First-principles data

Cr2HfSiC4 (space group #156) | PBEsol | volume per atom 11.3 Å³ per atom
hexagonal La2O3 (space group P-3m1), +1.8% shear strain between [1-100] and [0001] | sX-LDA | calculated smallest direct gap 5.104 eV; vs lab value: La2O3 (C-form, Ia-3): optical gap 5.6 eV (film, onset of strong absorption, UV absorption edge)
anatase-type zirconia, (110)-plane biaxial strain: +1.2% | HSE06+BSE | binding energy of the lowest zero-momentum exciton 0.533 eV | lowest dipole-allowed exciton energy 5.210 eV | n_BSE(589 nm) 2.152; vs lab value: unstrained ZrO2 (phase not stated): refractive index 2.19
CdZn3Se3Te (space group R3m) | r2SCAN (remark: without LO-TO splitting) | top zone-centre optical mode 197 1/cm
AlCu7 (space group #225), constrained to the Rh7Al lattice | PBEsol | lowest optical-branch frequency at the BZ center (negative for an imaginary mode) 83.44 1/cm
ordered Sc0.5Al0.5N (space group #115) | WC | calculated smallest direct gap 2.825 eV
CsCl-type FeCo, (110)-plane biaxial strain: -2.4% | r2SCAN | lowest optical-branch frequency at the BZ center (negative for an imaginary mode) 276.9 1/cm
NbHfN2 (space group #59) | r2SCAN+SOC | average DOS within approximately ±0.2 eV of the Fermi level 0.310 states/eV per atom
SnNi2Zr (space group #194) | MACE-MPA-0 (machine-learned potential) | elastic tensor component C44 71.41 GPa | Poisson's ratio (Hill) 0.295 | longitudinal wave velocity of the polycrystalline aggregate 5.592 km/s | shear sound speed (polycrystalline) 3.018 km/s | elastic-constant Debye temperature T_D 397.5 K; vs lab value: SnNi2Zr (Heusler, Fm-3m): Debye temperature 318 K
ScLuAs2O8 (space group #82) | r2SCAN | formation energy -2.52 eV per atom
Ta2ZrC (space group #65), (001)-plane biaxial strain: -1% | r2SCAN | longest center-to-vertex distance in the C coordination polyhedron 2.393 Å | lattice strain Δd/d_0 of the (001) planes 0.487 %
In3Sc2YS6 (space group #12) | r2SCAN | density 4.183 g/cm³ | mean nearest-neighbour (NN) spacing 2.744 Å | lattice constant a 6.642 Å | b lattice parameter 11.49 Å | lattice constant c 7.766 Å | cell angle beta (conventional cell) 106.5 deg
Bi2SrS4 (space group #166) | mBEEF | hole eff. mass (directional harmonic avg.) 0.926 m_0
VZr5N6 (space group #164) | r2SCAN+rVV10 (remark: not the ground state; doubtful) | volume per atom 11.4 Å³ per atom
Mo2W (space group #129) | PBEsol | volume per atom 15.4 Å³ per atom
AlGaIn3N5 (space group #160), (10-10)-plane biaxial strain: +3% | r2SCAN | energy relative to the unstrained structure 21.85 meV atom⁻¹ | average of the two in-plane principal stresses (tension taken as positive) 8.320 GPa